First-principles data

At the r²SCAN+rVV10 level, KPdPSe4 in I4/mcm, No. 140 shows a mean atoms-in-molecules (AIM) charge on K of 0.82 e, a mean atoms-in-molecules (AIM) charge on Pd of 0.20 e, a mean atoms-in-molecules (AIM) charge on P of 0.51 e and a mean atoms-in-molecules (AIM) charge on Se of -0.38 e.